Simulation summary

* glassy InGaZnO₄, Ga atom (with a share of the trapped electrons; neighbours O at 1.88, 1.91 and 1.93 Å; nearest metal Ga at 2.70 Å; 3.1 Å from the defect) at interstitial H (charge -1; as a hydroxyl; nearest metals Zn at 2.6 Å, Zn at 2.7 Å, In at 2.7 Å, Ga at 3.1 Å and Ga at 3.3 Å): r2SCAN (remark: a learned potential made the glass; metals trap two of the electrons, and in HSE06 such forms are almost never as stable as charge +1; includes a lasting rearrangement of the glass) s-electron gain inside the atomic sphere vs. the same atom with no defect 0.13
* 3-atom Rh nucleus on low-cristobalite SiO₂(101) carrying 4.9 Si-H surface species per nm², lowest-energy motif found, surface reactions not excluded: PBEsol (remark: the same calculation in r2SCAN+rVV10 missed its lab check; it reacts with the surface, and a lower structure may well be missing) per-atom dissociation energy of the supported cluster into isolated adatoms 1.26 eV, energy per atom relative to the bulk metal 2.10 eV, average binding energy per atom of the supported cluster, free-atom reference (positive = bound) 4.57 eV
* β-Si₃N₄(0001) termination carrying 6.0 NH₂ + 6.0 NH per nm², N atom (in C6H23HfN6Ti; bonded to 2 C and Ti; one of 3 alike) of the adsorbed product of the step Hf-N-H* + Ti(NMe2)4 → Hf-N-Ti(NMe2)3* + HNMe2 (earlier: HfCl4 binds at N-H and loses Cl as HCl, then NH3 replaces the grafted group's Cl with NH2, releasing HCl (three times)), at a coverage of 0.67/nm²: PBEsol ΔSCF on r2SCAN+rVV10 geometries (remark: not checked against measurements; the product may have lower forms) ΔBE(N 1s) vs. N bonded to 2 C and Ti in Ti(NMe2)4(g) -1.83 eV
* cleavage of hydrogen from surface-bound Ru(C₂H₅)Cl₃, with Ru(C₂H₄)Cl₃ and H both staying adsorbed, on RuAl(100) terminated by aluminum: harmonic transition-state theory on rev-vdW-DF2 (remark: this method missed its lab check on barriers; the program warned about an electronic state) log₁₀(k_−1/s⁻¹), reverse step, per site with θ = 1 for each reacting adsorbate, T = 300 °C 0.0
* silicon (001) (clean, 2x1 reconstruction), band of the Ge-H stretch of GeH bonded to three Si (one mode per cell) at the reacting site after the step AsH3(g) → AsH2* + H* (at neighbouring atoms of two dimers in one row (bare Ge and bare Ge)), in-plane cell area of 2.4 nm²: rev-vdW-DF2 (remark: not checked against measurements; the product may have lower forms) I_IR per cell (E ⊥ surface) 15 km/mol
* amorphous HfO₂ surface with an OH density of 6.7 nm⁻², reaction O-H* + Hf(MeCp)2Me(OMe) → O-Hf(MeCp)2Me* + MeOH (Hf(MeCp)2Me(OMe) = methoxo(methyl)bis(methylcyclopentadienyl)hafnium) at a full inhibitor layer of bis(dimethylamino)dimethylsilane (bound by SiMe2(NMe2)2 + H* → SiC4H12N* + C2H7N; 1.7 per nm²), less one molecule per cell,, A = 1.19 nm² per cell: r2SCAN+rVV10 (remark: one patch of a glass that a learned potential made) shorter of the two reacting H-O distances at the TS 1.04 Å, TS H···O distance, longer reacting contact 1.48 Å, shorter of the two reacting Hf-O distances at the TS 2.17 Å, TS Hf···O distance, longer reacting contact 2.73 Å
* H2O impurity (one molecule, intact or as two OH) in amorphous 3:1:1 In-Ga-Zn oxide, at a site beside a void where it rests at charge 0 as a whole molecule, with O bonded to In at 2.33 Å, In at 2.59 Å: HISS (remark: a learned potential made the glass; not checked against measurements, and a related check on crystals missed; one site in one model) E(2 OH) − E(intact molecule) -0.06 eV
* alpha-Al2O3 [R-3c], interstitial Si, charge +4, no free-carrier scattering, 1e20 defects/cm³, averaged over directions: HSE06 (partly with r2SCAN force constants) + T-matrix and Boltzmann transport (remark: the same calculation in r2SCAN missed its lab check on dopants that give free carriers; the defect's scattering is probably a little low) relative lowering of the 300 K lattice thermal conductivity 28 %, defect-induced thermal resistivity at 300 K 11 m K/kW
* bare, distorted (100) surface of cubic TaN, surface Ta atom (bonded to 5 N, and to O of the adsorbate; 0.3 Å below the adsorbate-free surface's top heavy atom; one of 2 alike) beside intact adsorbed MoO2Cl2, at a coverage of 0.65/nm²: PBEsol ΔSCF on r2SCAN+rVV10 geometries (remark: its lab check passed, but had no case like this; the thin slab distorts; the surface is metastable, as it has a lower form; the slab is probably too thin, so it may be 0.4 eV off) tantalum 4f7/2 core-electron binding energy shift (ΔCEBE) from the same level in the substrate 0.12 eV
* Cu-substituted PtSi(011) (Si-terminated, one Si → Cu, site depth 1.9 Å), axis convention b < a < c: rev-vdW-DF2 (remark: this method missed its lab check on pure metals) substitutional formation energy E_form (Cu supplied by solid copper, Si removed to solid silicon) 0.96 eV, segregation energy E_seg with respect to the same type of site at a depth of 5.1 Å (negative if this site is favoured) 0.41 eV
* bare TiN(100) versus amorphous SiO2 with 4.1 OH per nm², initial uptake of tricarbonyl(trimethylenemethane)ruthenium after the inhibitor acetylacetone (enol) (100 Pa; a layer with a one-molecule gap in each cell wherever it stays), precursor at 10 Pa: transition-state theory on optB88-vdW//r2SCAN+rVV10 (no better than guessing on published processes) (remark: r2SCAN+rVV10 missed its lab check on sticking probabilities; first steps on ideal surfaces, not a film's selectivity; one patch of a glass that a learned potential made; the reference surface relaxed to a lower form; the slab has a lower form; this approach missed its lab check on selectivity; uptake on TiN(100) may be too low) log₁₀ of the uptake-rate ratio of TiN(100) to SiO₂ at 150 °C -24.4
* 4H-SiC [P63mc], B on C's site next to P on Si's site, 4H polytype, charge 0, on the C site with 4 Si at 1.89 Å and the Si site with 4 C at 1.88 to 1.89 Å, atom: P with 3 C at 1.84 Å and 1 B at 1.85 Å, part of the defect: r2SCAN QTAIM atomic charge of P in the ground state 1.37 e
* copper cluster (n = 6) on a bare NiAl(110) substrate, most stable cluster geometry obtained, surface reaction not included: RPBE (remark: the same calculation in r2SCAN+rVV10 missed its lab check) per-atom dissociation energy of the supported cluster into isolated adatoms 0.18 eV, energy to remove one atom from the cluster as an isolated adatom 0.28 eV, energy per atom relative to the bulk metal 0.28 eV, average binding energy per atom of the supported cluster, free-atom reference (positive = bound) 2.76 eV, dissociation energy into adsorbed 4-atom and 2-atom clusters 0.51 eV, dissociation energy into adsorbed 3-atom and 3-atom clusters 0.53 eV
* gas-phase dissociative ionization e⁻ + Mo(NtBu) → Mo⁺ + NtBu + 2 e⁻: B2GP-PLYP-D3(BJ)//ωB97X-D3(BJ) (remark: not checked against measurements; a ground state's spin is unsure; spin-contaminated) thermochemical threshold at 0 K 10.70 eV
* O-enriched TiN(001)/monoclinic HfO₂(010)/TiN(001) heterostructure (O excess of 3.7 nm⁻²), Ti atom (bonded to 4 N at 1.96 to 2.12 Å and 1 O at 2.09 Å; 3.2 Å from the defect's centre; in the electrode's outer plane) at Al on N's site (2.4 Å into the monoclinic HfO2(010) from the electrode's outer plane) in a stack: LAK ΔSCF on r2SCAN geometries (remark: atoms' shifts narrowly missed their lab check; one small model of the interface; includes a wider rearrangement of the stack; atoms move off their sites) Ti 2p3/2 BE (vs. E_F, calibrated to one measured line) 455.18 eV, Ti 2p core-level shift relative to the mean binding energy inside the defect-free electrode 0.34 eV
* MgAg₂Cd [Fm-3m, No. 225]: r2SCAN (remark: not checked against measurements) λ_ep 0.287, electron–phonon transport coupling parameter 0.293, ω_log 9.47 meV